DFT results

* cubic LiTaCoGa intermetallic in F-43m, Ta-site Mo (Mo_Ta), 1 of 8 replaced: MS-PBEl net spin moment of the cell 0.988 μB, largest spin moment on one atom 0.287 μB
* trigonal Sn4ZrS6Se4 in P3m1, S-site N (N_S) (site 4 of 6), 1 of 18 replaced: LDA net spin moment of the cell 0.995 μB, largest spin moment on one atom 0.829 μB
* scheelite WCaO4, W-site Mn (Mn_W), 25% Mn doping: PBEsol net spin moment of the cell 1 μB, largest spin moment on one atom 0.727 μB
* tetragonal tin titanium oxide (Sn2TiO4) in P4_2/mbc, Ti-site Ta (Ta_Ti), 1 of 4 replaced: r2SCAN+rVV10 (remark: doubtful) net spin moment of the cell 0.500 μB, largest spin moment on one atom 0.471 μB
* Ca3Lu4O9 in R3, neutral Lu interstitial, 32-atom cell: r2SCAN+rVV10 (remark: doubtful: the moment doesn't fit the electron count, so bands are partly filled on this k-mesh) net spin moment of the cell 2.875 μB, largest spin moment on one atom 0.255 μB
* cubic thallium rhenium chloride (Tl2ReCl6) in Fm-3m, Tl-site Zn (Zn_Tl), 1 of 8 replaced: HSE06 (remark: not the ground state) net spin moment of the cell 11 μB, largest spin moment on one atom 2.578 μB
* CaF2 in Fm-3m, O substituting for F, 3.12% O: r²SCAN net spin moment of the cell 1 μB, largest spin moment on one atom 0.871 μB
* tetragonal zinc iron selenide (Zn25Fe2Se27) in I-4m2, intermediate pair: GAM net spin moment of the cell 8 μB, largest spin moment on one atom 3.350 μB
* triclinic CrInBF6 in P1, F-site O (O_F) (site 4 of 6), 8.33% O doping: PBEsol net spin moment of the cell 7 μB, largest spin moment on one atom 2.842 μB
* NaCl-type SnSe, Sn-site Nb (Nb_Sn), 12.5% Nb doping: LAK net spin moment of the cell 2.969 μB, largest spin moment on one atom 2.091 μB
* 3R-InAgO2, In-site Fe (Fe_In), 1 of 7 replaced: PBEsol+SOC net spin moment of the cell 1.076 μB, largest spin moment on one atom 1.076 μB, largest orbital moment on one atom, in size 0.467 μB
* La2ScFeO6 in P-1, neutral Li interstitial, 30-atom cell: PBEsol+U (remark: not the ground state) net spin moment of the cell 14 μB, largest spin moment on one atom 4.116 μB
* Mg2ZnS3 in Cc, Cu substituting for Zn, 1 in 6: PBEsol net spin moment of the cell 1 μB, largest spin moment on one atom 0.367 μB
* tetragonal FeGa3 intermetallic in P4_2/mnm, Fe-site Co (Co_Fe), 1 of 8 replaced: PBEsol (remark: doubtful: the moment doesn't fit the electron count, so bands are partly filled on this k-mesh) net spin moment of the cell 0.852 μB, largest spin moment on one atom 0.344 μB
* monoclinic ordered Sc0.25In0.375Ga0.375N in Cm, neutral N vacancy (V_N) (site 6 of 8), calculated in a cell of 32 atoms: HISS (remark: doubtful) net spin moment of the cell 0.500 μB, largest spin moment on one atom 0.024 μB
* monoclinic barium vanadium oxide (BaV3O8) in P2_1/m, vanadium-site Mn (Mn_V) (site 1 of 3), 1 of 12 replaced: r²SCAN net spin moment of the cell 6 μB, largest spin moment on one atom 2.472 μB